Calculated properties

With DFT (r2SCAN), we obtain for interfacial F interstitial in the graded model of SiO₂ on Si(001) (1.69×10¹⁴ cm⁻²) (remark: another sort of site lies lower; a nearly equal site gives another shift; energies inside the insulator are largely the cost of charging the slab; an idealized interface; this method failed its lab check) an interstitial energy in the silicon interior with respect to the main interface site of 1.46 eV, a ΔE (main interface site → interfacial interstitial site) of 0.00 eV, a relative energy of the impurity substituting for O at the interface, referenced to the main interface site of -0.25 eV, a ΔE (main interface site → interstitial site in bulk SiO₂) of 2.39 eV and an energy at the O site in bulk SiO₂ relative to the main interface site of 2.05 eV.
With DFT (r2SCAN), we obtain for Ge substituting for Ga or In at the TiN(001)/In₀.₅Ga₀.₅As(001) interface (1.44×10¹⁴ cm⁻²) (remark: an idealized interface; this method failed its lab check on Si and Ge) an energy at the In site in bulk In₀.₅Ga₀.₅As relative to the main interface site of 0.41 eV, an energy at the Ga site in bulk In₀.₅Ga₀.₅As relative to the main interface site of 0.41 eV, a ΔE (replacing Ga in In₀.₅Ga₀.₅As atomic layer 6, with respect to the main interface site) of 0.33 eV, an energy on the In site in the fourth atomic layer of In₀.₅Ga₀.₅As relative to the main interface site of 0.12 eV, an energy on the Ga site in the fourth atomic layer of In₀.₅Ga₀.₅As relative to the main interface site of 0.25 eV and an energy at the Ga site in the second atomic layer of In₀.₅Ga₀.₅As relative to the main interface site of 0.00 eV.
With hybrid DFT (HSE06), we obtain for TiN(001)/Si(001) interface with Ga substituted for Si (1.35×10¹⁴ cm⁻²) (remark: an idealized interface; the same calculation in r2SCAN failed its lab check) an energy on the substitutional site in the interior of Si relative to the main interface site of 1.45 eV, a site energy when replacing a host atom in the third silicon atomic layer, with the main interface site taken as zero of 0.80 eV and an E(Si site, 1st atomic layer of Si) − E(main interface site) of 0.00 eV.
Calculations on C substituting for As at the Al₀.₂₅Ga₀.₇₅As/GaAs(001) heterointerface (1.56×10¹⁴ cm⁻²) with DFT (r2SCAN) yield an energy at the As site in bulk GaAs relative to the main interface site of 0.12 eV, a ΔE vs. main interface site (As site, GaAs atomic layer 8) of 0.12 eV, an energy on the As site in the fourth atomic layer of GaAs relative to the main interface site of 0.14 eV, an energy at the As site in the second atomic layer of GaAs relative to the main interface site of 0.15 eV, a total energy with the impurity replacing As in the first atomic layer of Al₀.₂₅Ga₀.₇₅As minus that with it at the main interface site of 0.00 eV and an energy at the As site in bulk Al₀.₂₅Ga₀.₇₅As relative to the main interface site of 0.04 eV.
With DFT (r2SCAN), we obtain for C49-TiSi₂(021)/Si(110):Cl_i (interface site) (1.19×10¹⁴ cm⁻²) (remark: another sort of site lies lower; the contact is strongly strained; an idealized interface; this method failed its lab check) an interstitial energy in the silicon interior with respect to the main interface site of 3.76 eV, a ΔE (main interface site → interfacial interstitial site) of 0.00 eV, a ΔE for the interstitial in bulk C49-TiSi₂ vs. the main interface site of 5.98 eV and a relative energy of a dopant substituting for Si in bulk C49-TiSi₂ (main interface site = 0) of 3.43 eV.
With hybrid DFT (HSE06), we obtain for NiSi(100)/Si(111) interface with Ti substituted for Ni (1.3×10¹⁴ cm⁻²) (remark: another sort of site lies lower; the contact is strongly strained; an idealized interface; the same calculation in r2SCAN failed its lab check) a relative energy of the impurity substituting for Si at the interface, referenced to the main interface site of -0.21 eV, an energy on the Ni site in the fourth atomic layer of NiSi relative to the main interface site of -0.01 eV and an energy at the Ni site in bulk NiSi relative to the main interface site of 0.61 eV.
With DFT (r2SCAN), we obtain for Se in place of Si at the interface of WSi2(110) on Si(001) (1.12×10¹⁴ per cm²) (remark: an idealized interface; this method failed its lab check) an energy on the substitutional site in the interior of Si relative to the main interface site of 1.98 eV, an energy at the substitutional site in the seventh Si atomic layer relative to the main interface site of 1.83 eV, a site energy when replacing a host atom in the third silicon atomic layer, with the main interface site taken as zero of 0.56 eV, an E(Si site, 1st atomic layer of Si) − E(main interface site) of 0.00 eV, a total energy with the impurity replacing Si in the first atomic layer of WSi₂ minus that with it at the main interface site of 0.27 eV and an energy at the Si site in bulk WSi₂ relative to the main interface site of 2.91 eV.
With DFT (r2SCAN), we obtain for arsenic replacing germanium or silicon at the interface of NiSi₀.₅Ge₀.₅(101̄) on Si₀.₅Ge₀.₅(111) (1.88×10¹⁴ cm⁻²) (remark: an idealized interface; this method failed its lab check) a total energy with the impurity replacing Si in the first atomic layer of NiSi₀.₅Ge₀.₅ minus that with it at the main interface site of 0.48 eV and an energy at the Ge site in bulk NiSi₀.₅Ge₀.₅ relative to the main interface site of 0.63 eV.
With hybrid DFT (HSE06), we obtain for the La-on-Ge or La-on-Si substitutional defect at the interface of SiO₂ on (001) Si₀.₅Ge₀.₅ (1.62×10¹⁴ cm⁻²) (remark: energies inside the insulator are largely the cost of charging the slab; a lone dopant may differ; an idealized interface; this method failed its lab check) an energy at the Si site in bulk Si₀.₅Ge₀.₅ relative to the main interface site of 2.61 eV and a total energy with the impurity replacing Si in the first atomic layer of Si₀.₅Ge₀.₅ minus that with it at the main interface site of 0.00 eV.
Calculations on the Ge-on-Al or Ge-on-In substitutional defect at the interface of In₀.₅Al₀.₅As on (001) InP (1.43×10¹⁴ cm⁻²) with hybrid DFT (HSE06) yield an energy at the In site in bulk InP relative to the main interface site of 0.13 eV, a total energy with the impurity replacing In in the first atomic layer of InP minus that with it at the main interface site of 0.07 eV, an energy at the In site in the second atomic layer of In₀.₅Al₀.₅As relative to the main interface site of 0.00 eV and an energy at the In site in bulk In₀.₅Al₀.₅As relative to the main interface site of 0.00 eV.
Calculations on C49-TiSi₂(010)/Si₀.₅Ge₀.₅(001) contact with Ru replacing Ti at the interface (1.62×10¹⁴ cm⁻²) with DFT (r2SCAN) (remark: an idealized interface; this method failed its lab check) yield an energy at the Si site in bulk Si₀.₅Ge₀.₅ relative to the main interface site of 2.57 eV, an energy at the Ge site in bulk Si₀.₅Ge₀.₅ relative to the main interface site of 2.62 eV, a substitutional impurity energy on the Ti site in the second atomic layer of C49-TiSi₂, relative to the main interface site of 0.00 eV and a relative energy of a dopant substituting for Ti in bulk C49-TiSi₂ (main interface site = 0) of 1.83 eV.
Calculations on As in place of Si at the interface of TiC(111) on 4H-SiC(000-1) (3.05×10¹⁴ per cm²) with hybrid DFT (HSE06) (remark: a nearly equal site gives another shift; an idealized interface; the same calculation in r2SCAN failed its lab check on Si and Ge) yield an energy difference between the impurity substituting for Si in the 4H-SiC bulk region and the impurity at the main interface site (bulk minus interface) of 0.12 eV, a layer-resolved impurity energy, Si-substitutional, atomic layer 4 of 4H-SiC, with the main interface site set to zero of 0.00 eV and a substitutional impurity energy on the Si site in the second atomic layer of 4H-SiC, relative to the main interface site of 0.06 eV.
With DFT (r2SCAN), we obtain for Ga substituting for Ge at the NiGe(101)/Ge(111) interface (1.79×10¹⁴ cm⁻²) (remark: an idealized interface; this method failed its lab check) an energy on the substitutional site in the interior of Ge relative to the main interface site of 0.67 eV, an energy at the substitutional site in the sixth Ge atomic layer relative to the main interface site of 0.62 eV, a site energy when replacing a host atom in the third germanium atomic layer, with the main interface site taken as zero of 0.53 eV, an E(Ge site, 1st atomic layer of Ge) − E(main interface site) of 0.35 eV, a total energy with the impurity replacing Ge in the first atomic layer of NiGe minus that with it at the main interface site of 0.00 eV and an energy at the Ge site in the second atomic layer of NiGe relative to the main interface site of 0.15 eV.
Calculations on As in place of Ge or Si at the interface of SiO2 on Si0.75Ge0.25(001) (1.66×10¹⁴ per cm²) with DFT (r2SCAN) (remark: a nearly equal site gives another shift; energies inside the oxide are probably several eV too high; an idealized interface; this method failed its lab check) yield a total energy with the impurity replacing Si in the first atomic layer of Si₀.₇₅Ge₀.₂₅ minus that with it at the main interface site of 2.95 eV, an energy at the Si site in bulk SiO₂ relative to the main interface site of 6.27 eV and an energy at the O site in bulk SiO₂ relative to the main interface site of 0.81 eV.
With DFT (r2SCAN), we obtain for the Be-on-Ga or Be-on-In substitutional defect at the interface of In₀.₂₅Ga₀.₇₅N on (0001) GaN (2.85×10¹⁴ cm⁻²) an energy at the Ga site in bulk GaN relative to the main interface site of 0.23 eV, an energy on the Ga site in the fifth atomic layer of GaN relative to the main interface site of 0.22 eV, an energy to move the dopant from the main interface site to the Ga site in the third atomic layer of GaN of 0.23 eV, a total energy with the impurity replacing Ga in the first atomic layer of GaN minus that with it at the main interface site of 0.17 eV, an energy at the Ga site in the second atomic layer of In₀.₂₅Ga₀.₇₅N relative to the main interface site of 0.00 eV and an energy at the Ga site in bulk In₀.₂₅Ga₀.₇₅N relative to the main interface site of -0.12 eV.
Calculations on Se substituting for Si at the MoSi₂(001)/Si(110) interface (1.59×10¹⁴ cm⁻²) with hybrid DFT (HSE06) (remark: the contact is strongly strained; an idealized interface; the same calculation in r2SCAN failed its lab check) yield an energy on the substitutional site in the interior of Si relative to the main interface site of 1.68 eV, a substitutional impurity energy in the second atomic plane of silicon, referenced to the principal interface site of 0.36 eV, an E(Si site, 1st atomic layer of Si) − E(main interface site) of 0.00 eV and an energy at the Si site in bulk MoSi₂ relative to the main interface site of 1.61 eV.
With hybrid DFT (HSE06), we obtain for In in place of Si at the interface of C49-TiSi2(021) on Si(110) (1.19×10¹⁴ per cm²) (remark: the contact is strongly strained; a lone dopant may differ; an idealized interface; the same calculation in r2SCAN failed its lab check) an energy on the substitutional site in the interior of Si relative to the main interface site of 1.72 eV, a site energy when replacing a host atom in the third silicon atomic layer, with the main interface site taken as zero of 1.16 eV, an E(Si site, 1st atomic layer of Si) − E(main interface site) of 0.00 eV and a relative energy of a dopant substituting for Si in bulk C49-TiSi₂ (main interface site = 0) of 1.16 eV.
Calculations on Ge replacing Si at the interface between Si(111) and SiO₂, abrupt interface structure (1.95×10¹⁴ cm⁻²) with DFT (r2SCAN) (remark: energies inside the oxide are probably several eV too high; an idealized interface; this method failed its lab check) yield an energy on the substitutional site in the interior of Si relative to the main interface site of 0.09 eV, an energy at the substitutional site in the sixth Si atomic layer relative to the main interface site of 0.07 eV, a site energy when replacing a host atom in the third silicon atomic layer, with the main interface site taken as zero of 0.04 eV, a substitutional impurity energy in the second atomic plane of silicon, referenced to the principal interface site of 0.00 eV, an E(Si site, 1st atomic layer of Si) − E(main interface site) of 0.80 eV and an energy at the Si site in bulk SiO₂ relative to the main interface site of 3.95 eV.
Calculations on substitutional Mg on Ge or Si sites at the Si₀.₅Ge₀.₅/Ge(001) interface (1.55×10¹⁴ cm⁻²) with hybrid DFT (HSE06) (remark: the alloy is an ordered stand-in) yield an energy on the substitutional site in the interior of Ge relative to the main interface site of -0.03 eV, a site energy when replacing a host atom in the third germanium atomic layer, with the main interface site taken as zero of 0.00 eV, a substitutional impurity energy in the second atomic plane of germanium, referenced to the principal interface site of 0.01 eV and an energy at the Si site in bulk Si₀.₅Ge₀.₅ relative to the main interface site of 0.39 eV.
With hybrid DFT (HSE06), we obtain for Sb substituting for Si at the TiSi(001)/Si(111) interface (1.95×10¹⁴ cm⁻²) (remark: the contact is strongly strained; an idealized interface; the same calculation in r2SCAN failed its lab check) an energy on the substitutional site in the interior of Si relative to the main interface site of 1.01 eV, a site energy when replacing a host atom in the third silicon atomic layer, with the main interface site taken as zero of 0.73 eV, an E(Si site, 1st atomic layer of Si) − E(main interface site) of 0.00 eV and an energy at the Si site in bulk TiSi relative to the main interface site of 1.06 eV.
Calculations on N in place of Ge or Si at the interface of Ge on Si(110) (1.59×10¹⁴ per cm²) with hybrid DFT (HSE06) (remark: another sort of site lies lower) yield an energy on the substitutional site in the interior of Si relative to the main interface site of 0.17 eV, a ΔE (main interface site → interfacial interstitial site) of -0.30 eV, a substitutional impurity energy in the second atomic plane of silicon, referenced to the principal interface site of 0.09 eV, an E(Si site, 1st atomic layer of Si) − E(main interface site) of 0.00 eV and an energy on the substitutional site in the interior of Ge relative to the main interface site of 0.59 eV.
Calculations on PtSi(110)/Si(111) interface with Co substituted for Pt (1.3×10¹⁴ cm⁻²) with DFT (r2SCAN) (remark: an idealized interface; this method failed its lab check) yield an interstitial energy in the silicon interior with respect to the main interface site of 2.12 eV, an energy at the Pt site in the second atomic layer of PtSi relative to the main interface site of 0.00 eV, an energy to move the dopant from the main interface site to the Pt site in the third atomic layer of PtSi of 0.11 eV and an energy at the Pt site in bulk PtSi relative to the main interface site of -0.36 eV.
With DFT (r2SCAN), we obtain for the Mg-on-Ga or Mg-on-In substitutional defect at the interface of In₀.₅Ga₀.₅P on (001) GaAs (1.56×10¹⁴ cm⁻²) an energy at the In site in bulk In₀.₅Ga₀.₅P relative to the main interface site of 0.27 eV and an energy at the Ga site in bulk In₀.₅Ga₀.₅P relative to the main interface site of 0.13 eV.
Calculations on substitutional Bi on the Si site at the CoSi₂(001)/Si(001) interface with half an atomic plane of Co (1.69×10¹⁴ cm⁻²) with DFT (r2SCAN) (remark: the contact is strongly strained; an idealized interface; this method failed its lab check) yield an energy at the Si site in bulk CoSi₂ relative to the main interface site of 2.41 eV.
Calculations on NiGe(001)/Ge(001) interface with Sn substituted for Ge (1.03×10¹⁴ cm⁻²) with DFT (r2SCAN) (remark: the contact is strongly strained; an idealized interface; this method failed its lab check) yield an energy on the substitutional site in the interior of Ge relative to the main interface site of 0.54 eV, an energy at the substitutional site in the seventh Ge atomic layer relative to the main interface site of 0.50 eV, a site energy when replacing a host atom in the third germanium atomic layer, with the main interface site taken as zero of 0.27 eV, a substitutional impurity energy in the second atomic plane of germanium, referenced to the principal interface site of 0.15 eV, an E(Ge site, 1st atomic layer of Ge) − E(main interface site) of 0.00 eV and an energy to move the dopant from the main interface site to the Ge site in the third atomic layer of NiGe of 0.06 eV.
Calculations on the Ge/Si₀.₂₅Ge₀.₇₅(001) heterojunction with an interfacial Ge or Si atom replaced by Sb (1.59×10¹⁴ cm⁻²) with DFT (r2SCAN) (remark: the alloy is an ordered stand-in) yield an E(Ge site, 1st atomic layer of Ge) − E(main interface site) of 0.02 eV and an energy on the substitutional site in the interior of Ge relative to the main interface site of 0.03 eV.
Calculations on substitutional S on the Si site at the CoSi₂(001)/Si(001) interface with half an atomic plane of Co (1.69×10¹⁴ cm⁻²) with hybrid DFT (HSE06) (remark: another sort of site lies lower; the contact is strongly strained; a lone dopant may differ; an idealized interface; the same calculation in r2SCAN failed its lab check) yield an energy on the substitutional site in the interior of Si relative to the main interface site of 1.77 eV, a site energy when replacing a host atom in the third silicon atomic layer, with the main interface site taken as zero of 0.85 eV, a ΔE (main interface site → interfacial interstitial site) of 0.01 eV, an energy at the Si site in the second atomic layer of CoSi₂ relative to the main interface site of 0.00 eV and an energy at the Si site in bulk CoSi₂ relative to the main interface site of 0.94 eV.
With DFT (r2SCAN), we obtain for substitutional As on the Si site at the type-A CoSi₂/Si(111) interface (1.95×10¹⁴ cm⁻²) (remark: the contact is strongly strained; an idealized interface; this method failed its lab check) an energy on the substitutional site in the interior of Si relative to the main interface site of 0.30 eV, an energy at the substitutional site in the sixth Si atomic layer relative to the main interface site of 0.23 eV, a site energy when replacing a host atom in the third silicon atomic layer, with the main interface site taken as zero of 0.06 eV, a substitutional impurity energy in the second atomic plane of silicon, referenced to the principal interface site of 0.00 eV, an E(Si site, 1st atomic layer of Si) − E(main interface site) of 0.09 eV and a total energy with the impurity replacing Si in the first atomic layer of CoSi₂ minus that with it at the main interface site of 0.67 eV.
With hybrid DFT (HSE06), we obtain for W substituting for Ti at the TiN(001)/In₀.₅Ga₀.₅As(001) interface (1.44×10¹⁴ cm⁻²) (remark: the contact is strongly strained; an idealized interface; the same calculation in r2SCAN failed its lab check on Si and Ge) a total energy with the impurity replacing Ti in the first atomic layer of TiN minus that with it at the main interface site of 0.00 eV and an energy at the Ti site in bulk TiN relative to the main interface site of 0.47 eV.
Calculations on P substituting for Si at the NiSi(212)/Si(001) interface (1.69×10¹⁴ cm⁻²) with hybrid DFT (HSE06) (remark: a nearly equal site gives another shift; the contact is strongly strained; an idealized interface; the same calculation in r2SCAN failed its lab check) yield an energy on the substitutional site in the interior of Si relative to the main interface site of 0.83 eV, a site energy when replacing a host atom in the third silicon atomic layer, with the main interface site taken as zero of 0.12 eV, an E(Si site, 1st atomic layer of Si) − E(main interface site) of 0.00 eV and an energy at the Si site in bulk NiSi relative to the main interface site of 0.65 eV.
With hybrid DFT (HSE06), we obtain for Al in place of Si at the interface of IrSi(001) on Si(111) (1.3×10¹⁴ per cm²) (remark: another sort of site lies lower; the contact is strongly strained; an idealized interface; the same calculation in r2SCAN failed its lab check) an energy on the substitutional site in the interior of Si relative to the main interface site of 1.60 eV, a site energy when replacing a host atom in the third silicon atomic layer, with the main interface site taken as zero of 1.42 eV, an energy to move the dopant from the main interface site to the Ir site in the third atomic layer of IrSi of -0.34 eV, an energy on the Si site in the fourth atomic layer of IrSi relative to the main interface site of 0.00 eV and an energy at the Si site in bulk IrSi relative to the main interface site of 0.43 eV.
With DFT (r2SCAN), we obtain for In in place of Si at the interface of Er3Si5(0001) on Si(111) (1.3×10¹⁴ per cm²) (remark: an idealized interface; this method failed its lab check) an energy at the Si site in bulk Er₃Si₅ relative to the main interface site of -0.07 eV.